PBEsol + Landauer transport run on Al substituting for Cu at the asymmetric 37° grain boundary (-4 -3 5)/(-1 0 1) in θ-CuAl2, lowest arrangement found, 6.94 antisite atoms per nm² (remark: the same calculation in r2SCAN missed its lab check on pure metals' clean boundaries; a lower structure may exist; may not be converged) finished: specific resistance = 0.597 fΩ m², mean electron reflection probability = 37.6 %, G/A (Landauer) = 0.6303 ×10¹⁵ S/m²
PBEsol + Landauer transport run on MoSi2(110)/N/MoSi2(110) contact (C11b leads, 7.1 N atoms/nm²), stacking from bottom to top, close-packed rows parallel (remark: the same calculation in r2SCAN missed its lab check on sharp joins of pure metals; an idealized interface; sensitive to the cell, as the crystal has few channels) finished: specific resistance = 14.6 fΩ m², mean electron reflection probability = 63.9 %, G/A (Landauer) = 0.04367 ×10¹⁵ S/m²
LAK + Landauer transport run on Σ85 (920)[001] symmetric tilt grain boundary in fcc Al (remark: the same calculation in r2SCAN missed its lab check) finished: specific resistance = 0.321 fΩ m², mean electron reflection probability = 31.4 %, G/A (Landauer) = 0.9765 ×10¹⁵ S/m²
r2SCAN + Landauer transport run on the bcc W(110) / D022 Al3Ti(112) junction, listed from the bottom up, matched at 12:3 surface cells, strained by up to 1.1%, close-packed rows parallel (remark: this method missed its lab check on sharp joins of pure metals; an idealized interface; it has moments that may be an artifact) finished: specific resistance = 2.28 fΩ m², average reflection probability R for electrons incident from the lower W side = 68.8 %, mean reflection probability, electrons incident from upper Al3Ti = 49.8 %, G/A (Landauer) = 0.2596 ×10¹⁵ S/m²
PBEsol + Landauer transport run on fcc Rh(111)/TiN(111)/fcc Rh(111) junction with 11 atomic layers of N-terminated rock-salt TiN, layers named in order from the bottom, domain matching 9:7:9 in surface cells, strain within 1.2%, close-packed rows offset in azimuth by 19° then 19° relative to the preceding layer, one lead twinned relative to the other (remark: the same calculation in r2SCAN missed its lab check on sharp joins of pure metals; an idealized interface) finished: specific resistance = 2.10 fΩ m², mean electron reflection probability = 82.1 %, G/A (Landauer) = 0.3905 ×10¹⁵ S/m²
LAK + Landauer transport run on B1-TaN(111)/fcc-Cu(111) interface with Ta-terminated TaN, bottom-up sequence, lattice matching 9:13 (surface cells), largest strain 1.2%, in-plane rotation of close-packed rows 14° per successive crystal (remark: the same calculation in r2SCAN missed its lab check on sharp joins of pure metals; an idealized interface) finished: specific resistance = 1.46 fΩ m², average interface reflection coefficient for electrons coming from the TaN below = 73.0 %, electron reflection coefficient R (mean), top Cu side incidence = 59.2 %, G/A (Landauer) = 0.4542 ×10¹⁵ S/m²
PBEsol + Landauer transport run on Σ83 (735)[11-2] symmetric tilt grain boundary in rock-salt TiN (remark: the same calculation in r2SCAN missed its lab check on pure metals' clean boundaries) finished: specific resistance = 1.15 fΩ m², mean electron reflection probability = 59.8 %, G/A (Landauer) = 0.5189 ×10¹⁵ S/m²
LAK + Landauer transport run on fcc Ir Σ5(310)[001] symmetric tilt grain boundary (remark: the same calculation in r2SCAN missed its lab check) finished: specific resistance = 0.822 fΩ m², mean electron reflection probability = 62.4 %, G/A (Landauer) = 0.7586 ×10¹⁵ S/m²